Task: estimate the a dielectric-dependent hybrid + SOC result for Na₀.₅Ag₀.₅NbO₃/YGa₀.₇₅Lu₀.₂₅O₃, (001) orientation, at the in-plane lattice constant of NdGaO₃ (remark: this method failed a lab check: barrier for electrons).
Answer: conduction band offset (YGa₀.₇₅Lu₀.₂₅O₃ relative to Na₀.₅Ag₀.₅NbO₃) 3.037 eV